Formula	Symmetry	System	Method	Remark	Result
CH3CH(CH2)CH3 on RuAl(110) with mixed Al/Ru termination	-	in-plane cell area 1.01 nm²	RPBE//rev-vdW-DF2	not checked against measurements; a forced packing, past saturation	average formation energy per adsorbate at a coverage of 5.9 nm⁻², relative to gas-phase CH4 and H2 4.80 eV; average formation energy per adsorbate at a coverage of 6.9 nm⁻², relative to gas-phase CH4 and H2 5.83 eV; average formation energy per adsorbate at a coverage of 7.9 nm⁻², relative to gas-phase CH4 and H2 7.08 eV
monoclinic ZrO2	P21/c, #14	interstitial germanium diffusion, path: the lowest for long-range travel within one plane, charge 0	hybrid DFT (HSE06)	not checked against measurements	E_mig 2.65 eV
clean P/Si(001)-2×1	-	neutral In atom on Si's site, in-plane supercell area of 2.36 nm²	r2SCAN+rVV10	-	Hirshfeld charge of the In atom (in the second atomic layer) 0.18 e; Hirshfeld charge of the In atom (in the third atomic layer (between the dimer rows)) 0.08 e; Hirshfeld charge of the In atom (in the fourth atomic layer (between the dimer rows)) 0.08 e; Hirshfeld charge of the In atom (in the fourth atomic layer (under a dimer row)) 0.06 e; Hirshfeld charge of the In atom (in the sixth atomic layer) 0.08 e; Hirshfeld charge of the In atom (in the ninth atomic layer) 0.08 e
amorphous InGaZnO_x (In/Ga/Zn molar ratio 2/3/1)	-	O atom (bonded to 2 In and 1 Ga; 3.50 Å from the defect) at interstitial H (charge +1; as a hydroxyl; nearest metals Ga at 2.6 Å, Ga at 2.6 Å, In at 2.7 Å, Zn at 2.8 Å and Ga at 2.8 Å)	DFT (r2SCAN)	not checked against measurements; a learned potential made the glass; includes a lasting rearrangement of the glass; without the cell's charged background, about 0.2 eV higher per unit of positive charge; with the core hole its sign may differ	initial-state ΔBE(O 1s) vs. the O mean in the defect-free film -0.42 eV; initial-state chemical shift of the O 1s XPS binding energy from the same atom's defect-free value 0.02 eV
bare C54-TiSi2(001)	-	O atom (in C6O5W; bonded to C; O-C 1.15 Å; one of 2 alike) of reacted W(CO)6 (split into C6O5W (on Si and Ti) and O (on Si and Ti)), coverage 0.64 per nm²	r2SCAN ΔSCF on r2SCAN+rVV10 geometries	its lab check passed, but had no case like this; the thin slab distorts; the surface is metastable, as it has a lower form; other products may be lower; a charge-transfer final state, so the main line may lie higher	O 1s core-level binding energy (CLBE, Fermi-level reference, aligned to one measured peak) 532.79 eV
amorphous InGaZnO_x (In/Ga/Zn molar ratio 2/1/3)	-	O atom (bonded to 1 In, 1 Ga and 1 Zn; 2.97 Å from the defect) at an O vacancy holding one H (charge +1; as H on metal; the missing O was bonded to 2 In and 2 Zn; nearest metals Zn at 2.0 Å, In at 2.3 Å, In at 2.3 Å, Zn at 3.0 Å and Zn at 3.1 Å)	LAK on r2SCAN geometries	such values missed their lab check; a learned potential made the glass	C_Q(¹⁷O) 4.81 MHz
interstitial O near the a-Hf0.5Zr0.5O2/a-SiO2 interface	-	on the a-Hf0.5Zr0.5O2 side, 5.8 Å from interface 2, bonds: 2 O at charge +2, 1 Hf and 2 Zr at charge -2, Fermi level at the valence band maximum of a-Hf0.5Zr0.5O2, chemical potential from O2 molecules	DFT (r2SCAN)	one site in one model; not checked against measurements	E^f (q = 0) 0.77 eV
4H-SiC	-	silicon-site aluminum neighboring a vacant carbon site (Al_Si–Vac_C), lowest formation energy configuration for each q	DD-r2SCAN	not checked against measurements	defect relaxation volume for q = 0 1.6 Å3; slope of the defect formation energy versus biaxial strain in the (001) plane (tensile positive) for charge state 0 56 meV/%; strain sensitivity of the defect formation energy under [100] uniaxial tensile stress, signed minimum over orientations (q = 0) 13 meV/%; maximum ∂E_form/∂ε over orientations, uniaxial tension along [100] with lateral relaxation, charge state 0 42 meV/%
scission of the Si-N bond of Si(OH)3-NH2 (a Si3N4 model cluster) by HF2⁻ in aqueous solution	-	2 additional explicit water molecules, 1 M etchant, associative mechanism	ωB97M-V/SMD//B3LYP-D4	this method missed its lab check	Eel(reactant complex) − Eel(separated reactants) -58.5 kJ/mol; relative electronic energy of TS1 (Si–F bond forming, separated reactants = 0) -31.5 kJ/mol; electronic energy of the adduct intermediate relative to the separated reactants -102.8 kJ/mol; ΔE(TS2, Si–N cleavage) relative to separated reactants -78.6 kJ/mol; electronic energy of the product complex relative to the isolated reactants -105.9 kJ/mol
3C-GaP	-	platinum interstitial (Pt_i)	hybrid DFT (HSE06)	a lower state may be missing; spin-orbit coupling matters here, and is left out; less sure for a partly filled d or f shell; a charge may not be stable; this method missed its lab check	(+1/+2) defect level above the top of the valence band 0.04 eV; (+1/+2) defect level below the bottom of the conduction band 2.22 eV
cubic Y2O3	Ia-3	Zr on Y's site next to a vacancy of Y, charge -1, spin 1/2, on the Y site with 6 O at a mean 2.28 Å and the Y site with 6 O at a mean 2.28 Å, about C1 symmetry, nucleus: Y with 6 O at 2.20 to 2.37 Å, 2.28 Å from the atom with the most spin	PBEsol on HSE06 geometries	this charge is never the stable one; the isotropic part lacks core polarization	⁸⁹Y Fermi contact coupling a_iso 6.44 MHz; Y-89 axial HFCC b (A∥ = a_iso + 2b) -0.17 MHz
AlF2I on Al-terminated Ni2Al3(10-11)	-	-	rev-vdW-DF2	-	shortest bond from adsorbate Al to surface Al 2.53 angstrom; minimum bond length from adsorbed-species fluorine to surface aluminum 1.87 angstrom; minimum bond length from adsorbed-species iodine to surface aluminum 2.78 angstrom; longest Al-F bond length in the adsorbate 1.85 angstrom; intramolecular Al–I bond length of the adsorbed species 2.75 angstrom
the aqueous cleavage of the Si-O bond of SiF2-O in the ring SiF2O(SiH2O)4 (a cluster model of SiO2) by H3PO4	-	3 further explicit waters, etchant at 1 mol/L, associative path	ωB97M-V/SMD//B3LYP-D4	this method missed its lab check	relative free energy of the product complex (PC) at 25 °C, with the sum of the isolated reactants set to zero 36.5 kJ/mol
protonolysis channel of the gas-phase Al(CH3)2Cl + HN(CH3)2 reaction leading to Al(N(CH3)2)(CH3)Cl + CH4	-	-	r2SCAN-D4//ωB97X-D3(BJ)	the same calculation in ωB97M-V missed its lab check on activation energies	activation enthalpy at 298 K relative to the separated reactants on the singlet surface -11.7 kJ/mol
reaction Rh(EtCp)(cod)* → Rh(cyclo[C(CHCH3)CHCHCHCH])(cod)* + H* on Rh(111) precovered with 10.2 H per nm²	-	1.57 nm² cell, cod: 1,5-cyclooctadiene	harmonic transition-state theory on optB88-vdW//rev-vdW-DF2	the same calculation in rev-vdW-DF2 missed its lab check on clean surfaces' barriers; any barrier to entering the layer is left out; may be too fast, as any rise to the separated fragments isn't counted	log10 of the reactive sticking probability at 300 °C, assuming no blocking by the layer 0.0
HfZrO4	Pc, #7	hafnium-site lanthanum neighboring zirconium-site lanthanum (La_Hf–La_Zr), polar orthorhombic phase, Hf and Zr in alternate (001) planes, charge -1, spin 1/2, about C1 symmetry, nucleus: O with 1 Hf at 1.99 Å, 1 Zr at 2.15 Å, 1 O at 2.26 Å and 1 La at 2.57 Å, 2.26 Å from the atom with the most spin	DD-PBE0 on HSE06 geometries	this charge is never the stable one; the defect's images may have set the spin's place	Fermi contact hyperfine coupling a_iso of ¹⁷O -43.4 MHz; ¹⁷O dipolar hyperfine coupling T (A∥ = a_iso + 2T) -64.8 MHz; CQ(¹⁷O) -6.78 MHz; N↑ − N↓ in the atom's Voronoi cell 0.404 electrons
clean tungsten (110) surface	-	reaction W(CO)6 → W(CO)5* + CO* (dissociative adsorption), A = 1.13 nm² per surface cell	RPBE//r2SCAN+rVV10	not checked against measurements	energy of reaction from isolated reactants to product, at the best site identified -2.64 eV
near-interface V_In at the cation-terminated In0.5Ga0.5As(001)/Al2O3 interface	-	3.3 Å into the In0.5Ga0.5As from interface 2, the lower cation-terminated (001) face of In0.5Ga0.5As against Al2O3, at a site bonded to 4 As	TASK	one site in one model; one charge is only metastable; the defect moves or rebonds away from this site; not converged with the cell's size; the same calculation in HSE06 missed its lab check	Fermi level position above the In0.5Ga0.5As VBM where the stable charge state changes between +3 and +2 0.91 eV
gas-phase dissociation Mn(EtCp)(OH)⁻ → Mn(OH) + EtCp⁻	-	-	ωB97M-V//ωB97X-D3(BJ)	not checked against measurements; spin-contaminated	0 K dissociation energy 2.01 eV
gas-phase dissociation CoCp(vtms)⁻ → CoCp⁻ + SiMe3(vinyl)	-	vtms: vinyltrimethylsilane	ωB97M-V//ωB97X-D3(BJ)	not checked against measurements; a structure keeps a stray imaginary mode	0 K dissociation energy 2.03 eV
Si0.5Ge0.5(100)-(2×1), with one Cl on each dimer atom	-	surface Si atom (bonded to 3 Ge, and to F of the adsorbate; 3.3 Å below the adsorbate-free surface's top heavy atom) beside reacted ClF3 (split into Cl (on Si) and 3 × F (on Si)), coverage 0.82 per nm²	HSE06 ΔSCF on r2SCAN+rVV10 geometries	one random arrangement of the alloy; other products may be lower	Si 2p3/2 core-level binding energy (CLBE, from the surface's pre-adsorption vacuum level, aligned to one measured peak) 106.43 eV; ΔEB(Si 2p3/2) relative to the substrate line 0.99 eV
gas-phase dissociation AlBr3(py) → AlBr3 + pyridine	-	py: pyridine	CCSD(T)//ωB97X-D3(BJ)	not checked against measurements	0 K bond dissociation energy 1.75 eV
monoclinic HfO2	P21/c, #14	hafnium-site indium neighboring the lithium interstitial (In_Hf–Li_i), lowest formation energy configuration for each q	DD-r2SCAN	not checked against measurements	(0/+1) defect level above the top of the valence band 0.74 eV; pressure derivative of the (+1/0) level position above the valence-band maximum -4 meV/GPa; linear pressure coefficient of E_CBM − ε(+1/0) 12 meV/GPa
Ta2C	P-3m1, #164	beryllium impurity atoms dissolved, chemical potentials bounded by the elemental phases or spontaneous vacancy formation, competing compounds not considered	DFT (r2SCAN)	this method missed its lab check	equilibrium activation energy Q for diffusion via Ta vacancies in the Ta-rich limit, measured from its lowest-energy site 9.99 eV; activation energy for Ta-vacancy-mediated diffusion at equilibrium under C-rich conditions, referenced to the most stable site 7.10 eV